compound & space group & case & theory & remark & result \\
\hline
Zr-substituted perovskite BaTiO₃ (2 Zr on Ti sites per 8 formula units) & - & one quasi-random cell, stress-free, space group Cm, pseudocubic axes a ≤ b ≤ c, single domain at 0 K and fixed strain & r2SCAN+rVV10 with PBEsol's Born charges and ε∞ & this method missed its lab check; the cell is polar, so this may be a frozen ferroelectric's response & smallest principal static dielectric constant ε_s,min 24.3; middle eigenvalue of the static dielectric tensor 45.2; ε_static (largest eigenvalue) 49.7 \\
SiH2(NMe2)2 adsorbed on bare C54-TiSi2(001) & - & adsorbed as the whole molecule, 0.64 per square nanometre & r2SCAN+rVV10 & the thin slab distorts; the surface is metastable, as it has a lower form & net QTAIM charge of the adsorbate -0.80 e; ΔWF on adsorption -0.31 eV \\
amorphous SiO₂ surface bearing 4.1 OH groups per nm² & - & reaction C2H5O* + H* → EtOH at a full inhibitor layer of ethanol (bound by EtOH + OH* → C2H5O* + H2O; 3.4 per nm²), supercell area of 1.45 nm² & transition-state theory on optB88-vdW//r2SCAN+rVV10 & r2SCAN+rVV10 missed its lab check on layers' densities and losses; a lower path may exist; one patch of a glass that a learned potential made; the adsorbed product is no minimum; the loss may only thin the layer; the products lie above the transition state; the slab has a lower form & log10 of the site-normalized net reaction rate in s⁻¹ at 150 °C, with competing channels neglected -8.2; log10 of the site-normalized net reaction rate in s⁻¹ at 250 °C, with competing channels neglected -3.4; log10 of the site-normalized net reaction rate in s⁻¹ at 350 °C, with competing channels neglected -0.2; log10 of the site-normalized net reaction rate in s⁻¹ at 450 °C, with competing channels neglected 1.8 \\
Co(0001) (clean surface) & - & reaction Hf(NMe2)4 → Hf(NMe2)3* + NMe2* (Hf(NMe2)4 = tetrakis(dimethylamido)hafnium) at a full inhibitor layer of (dimethylamino)trimethylsilane (bound by SiMe3(NMe2) → SiC5H14N* + ½ H2; 2.0 per nm²), less one molecule per cell,, supercell area of 1.47 nm² & optB88-vdW//r2SCAN+rVV10 & not checked against measurements; the inhibitors move aside, over an unknown barrier & adsorbed-product state energy with respect to the isolated reactants -1.86 eV \\
HNMe2 adsorbed on bare TiN(100) & - & coverage 0.86 per nm², intact & rev-vdW-DF2 & - & shortest bond length between an N atom of the adsorbate and an Ti atom of the surface 2.35 Å \\
the gas-phase dissociative electron attachment e⁻ + PhCOOH → C7H5O2⁻ (SMILES [O]C(=O)c1ccccc1) + H & - & parent molecule: benzoic acid & B2GP-PLYP-D3(BJ)//ωB97X-D3(BJ) & not checked against measurements & thermodynamic energy threshold E_thr at 0 K 1.03 eV \\
the gas-phase dissociative ionization e⁻ + Te(NHMe)2 → Te(NHMe) + NHMe⁺ (rearranged) + 2 e⁻ & - & - & CCSD(T)//ωB97X-D3(BJ) & not checked against measurements & thermodynamic energy threshold E_thr at 0 K 8.05 eV \\
bare Ru(0001) & - & band of the symmetric Mo-O stretch of O bonded to Mo and Ru (one mode per cell) at the reacting site after the step MoO2Cl2 → MoO2Cl* + Cl*, 1.0 nm² cell & rev-vdW-DF2 & the product may have lower forms & ⟨d⟩ of the stretching bonds 1.789 Å \\
an isolated pair of neutral Y and Te atoms & - & lowest electronic state found, spin-unrestricted & scalar-relativistic Hartree-Fock & unlike r2SCAN's & net number of unpaired electrons at 0.4 Å 3; net number of unpaired electrons at 0.45 Å 3; net number of unpaired electrons at 1.1 Å 3; net number of unpaired electrons at 1.5 Å 3 \\
Y–Os pair (neutral atoms, isolated) & - & classical trajectories on the repulsive branch of the lowest potential curve found, at the stated c.m. energy & scalar-relativistic r2SCAN & not checked against measurements & transport cross-section σ_tr at E = 100 eV 4.77 Å²; transport cross-section σ_tr at E = 300 eV 3.23 Å²; transport cross-section σ_tr at E = 1000 eV 1.90 Å²; transport cross-section σ_tr at E = 3000 eV 1.06 Å² \\
beta-Si3N4 & P63/m & Ta on Si's site, in its lowest form at each charge & HSE06 & the supercell may bias an open shell's anisotropy; not checked against measurements & strain derivative of the formation energy in charge state 0 under tensile biaxial strain in the (001) plane -183 meV/%; strain derivative of the defect formation energy for uniaxial stress along [100] (tensile strain positive), charge state 0, minimum over defect orientations -115 meV/%; rate of change of the formation energy with uniaxial-stress tensile strain along [100], q = 0, highest value over orientations 5 meV/% \\
reaction Al(N(CH3)2)2I* → Al(N(CH3)2)I* + N(CH3)2* on Al-terminated θ-CuAl2(001) & - & - & rev-vdW-DF2 & - & r(Al···N) of the scissile bond in the transition structure 3.20 Å; transition-state imaginary-mode wavenumber with immobile slab atoms, sign dropped 91 cm⁻¹; net Bader charge of the adsorbate at the transition state -1.48 e; change in forward activation energy on including zero-point energy -0.06 eV \\
a-In–Ga–Zn–O with cation ratio In:Ga:Zn = 2:1:1 & - & O atom (bonded to 1 In and 2 Ga; 3.81 Å from the defect) at an O vacancy holding two H (charge +2; as one H on metal and a hydroxyl; the missing O was bonded to 2 Ga and 1 Zn; nearest metals Ga at 1.8 Å, Ga at 1.9 Å, Zn at 2.1 Å, Ga at 2.5 Å and Ga at 3.7 Å) & LAK on r2SCAN geometries & such values missed their lab check; a learned potential made the glass & oxygen-17 quadrupolar coupling C_Q 5.25 MHz \\
amorphous ZrO2 & - & one Ne atom, at one cell's bottleneck, in a ring of 4 Zr and 4 O atoms, centred 1.53 Å from the nearest atom of the undisturbed glass, closest contact Ne to O 2.11 Å & rev-vdW-DF2 on r2SCAN+rVV10 geometries & not checked against measurements; a learned potential made the glass & permeation energy barrier ΔE_perm (top of the easiest pathway through the glass, with the free gas as zero) 3.17 eV; E_a for diffusion (highest transition state on the easiest route through the glass vs. the most stable site) 2.40 eV \\
the reaction SiH2Cl* → SiHCl* + H* on Co/Si-terminated CoSi(100) & - & - & harmonic transition-state theory on optB88-vdW//rev-vdW-DF2 & the same calculation in rev-vdW-DF2 missed its lab check on barriers & decadic logarithm of the forward rate coefficient in s⁻¹ at 200 °C 10.8; decadic logarithm of the forward rate coefficient in s⁻¹ at 300 °C 11.3; decadic logarithm of the forward rate coefficient in s⁻¹ at 400 °C 11.7 \\
a free-standing (011) film of 12 cation layers cut from monoclinic (P21/c) HfO2 & - & bare & r2SCAN+rVV10 & not checked against measurements; the k-mesh can miss a band edge & depth of the bulk conduction band minimum below the mean vacuum level of the two faces 1.80 eV \\